HfZr₄CN₄ (I4mm) by OFR2 (remark: doubtful) => average DOS within approximately ±0.4 eV of the Fermi level 0.286 states/eV per atom
Mg₈Au₃Sn₂ (Cmmm) by PBEsol => average DOS within approximately ±0.4 eV of the Fermi level 0.314 states/eV per atom, VRH shear modulus G 26.26 GPa, VRH-averaged elastic modulus E 68.00 GPa, Poisson's ratio ν_H in the Hill approximation 0.295, aggregate compressional wave velocity V_P 3.904 km/s, speed of sound (shear waves, polycrystal) 2.106 km/s
TaNiGa (P31m), point defect Sn(Ga), 1/9 substitution by HISS => average DOS within approximately ±0.4 eV of the Fermi level 0.322 states/eV per atom
Cr3Si-type Nb₃Al, point defect Mo(Nb), 1/24 substitution by r2SCAN => average DOS within approximately ±0.4 eV of the Fermi level 1.168 states/eV per atom
Sr₂LaRh (Cm) by r2SCAN => average DOS within approximately ±0.4 eV of the Fermi level 0.781 states/eV per atom
BaGaGe (P6₃/mmc), point defect Si(Ge), Si doping level: 25% by r2SCAN => average DOS within approximately ±0.4 eV of the Fermi level 0.426 states/eV per atom
YMnCrSi2 (I-4m2) by BLYP => average DOS within approximately ±0.4 eV of the Fermi level 0.782 states/eV per atom, spin polarization near E_F -6.78 %, maximum local spin moment 2.708 Bohr magnetons
LaPd4Hg (F-43m) by HSE06 => average DOS within approximately ±0.4 eV of the Fermi level 0.285 states/eV per atom
HfIrCu₄ (F4̄3m), point defect Co(Ir), 1/4 substitution by HSE06 => average DOS within approximately ±0.4 eV of the Fermi level 0.446 states/eV per atom, spin polarization near E_F -1.01 %, net magnetic moment of the simulation cell (spin only) 1.745 Bohr magnetons, maximum local spin moment 2.012 Bohr magnetons
Cu₂SnGeO₆ (Pmm2) by PBEsol+SOC => average DOS within approximately ±0.4 eV of the Fermi level 0.399 states/eV per atom
V₈N (P4₂/mnm) by LDA => average DOS within approximately ±0.4 eV of the Fermi level 1.059 states/eV per atom
Zr₂Ta₃Ir (P6₃/mmc), neutral point defect Ta(Ir), supercell of 36 atoms by OFR2 (remark: doubtful: the average over energy may be far from the value at the Fermi level itself, and can even change the other way) => average DOS within approximately ±0.4 eV of the Fermi level 0.786 states/eV per atom
VWRh6 (P-6m2), neutral N interstitial, 24-atom cell by r2SCAN => average DOS within approximately ±0.4 eV of the Fermi level 0.724 states/eV per atom
YZnGa (P6₃mc), point defect Au(Zn), 1/8 substitution by r2SCAN => average DOS within approximately ±0.4 eV of the Fermi level 0.257 states/eV per atom
CaCu₂O₃ (Pmmn), point defect Rh(Cu), Rh doping level: 25% by PBEsol => average DOS within approximately ±0.4 eV of the Fermi level 0.434 states/eV per atom
Ta₅Ti₃C₈ (C222), point defect W(Ti) (site 2 of 2), 1/6 substitution by r2SCAN => average DOS within approximately ±0.4 eV of the Fermi level 0.300 states/eV per atom
PtPd₄Ag₂Au₂ (Immm) by PBEsol => average DOS within approximately ±0.4 eV of the Fermi level 0.801 states/eV per atom, PtPd₄Ag₄–PtPd₄Au₄ mixing energy (I4/mmm endmembers as reference) -10.84 meV atom⁻¹
Ti₄Ru₅Al (P4/mmm), point defect Hf(Ti) (14-fold site), Hf doping level: 25% by HSE12s => average DOS within approximately ±0.4 eV of the Fermi level 0.189 states/eV per atom
Ti₃GeN (Cmcm) by HISS => average DOS within approximately ±0.4 eV of the Fermi level 0.385 states/eV per atom
Nb₂W₃Mo₂ (R3̄m) by r²SCAN+SOC => average DOS within approximately ±0.4 eV of the Fermi level 0.441 states/eV per atom
MgGa2 (Fd-3m), neutral Ga vacancy, 48-atom cell by HSE06 => average DOS within approximately ±0.4 eV of the Fermi level 0.363 states/eV per atom
U₃Fe₂NiAl₃ (P6̄2m) by PBEsol (remark: doubtful) => average DOS within approximately ±0.4 eV of the Fermi level 1.633 states/eV per atom, spin polarization near E_F 42.27 %, maximum local spin moment 1.143 Bohr magnetons
HfWTi2O8 (Cmmm) by PBEsol => average DOS within approximately ±0.4 eV of the Fermi level 0.528 states/eV per atom
ZrPdIn₂ (P4/mmm), point defect Sn(In), 1/16 substitution by PBEsol => average DOS within approximately ±0.4 eV of the Fermi level 0.429 states/eV per atom
Ag₃Al₅ (P1), neutral point defect V(Al) (site 5 of 5), supercell of 32 atoms by HSE12s => average DOS within approximately ±0.4 eV of the Fermi level 0.295 states/eV per atom
ScSe (P6₃/mmc), neutral point defect V(Se) (site 2 of 2), supercell of 32 atoms by SG4 => average DOS within approximately ±0.4 eV of the Fermi level 0.490 states/eV per atom
Hf6Zr2Mn (P-62m) by HSEsol => average DOS within approximately ±0.4 eV of the Fermi level 0.893 states/eV per atom
Ag8In2Ga (C2/m) by optB88-vdW => average DOS within approximately ±0.4 eV of the Fermi level 0.281 states/eV per atom
CoNiW₂P₄ (P3̄m1), neutral point defect V(Ni), supercell of 32 atoms by LDA => average DOS within approximately ±0.4 eV of the Fermi level 0.367 states/eV per atom
Ba₂NiSbO₆ (Fm3̄m), point defect Si(Sb), 1/4 substitution by r2SCAN => average DOS within approximately ±0.4 eV of the Fermi level 0.286 states/eV per atom
Ti2WMoTe8 (Pmm2) by BEEF-vdW => average DOS within approximately ±0.4 eV of the Fermi level 0.741 states/eV per atom
BaMgAu₂Ga (I4̄m2), point defect Cd(Au), 1/10 substitution by r²SCAN+SOC => average DOS within approximately ±0.4 eV of the Fermi level 0.516 states/eV per atom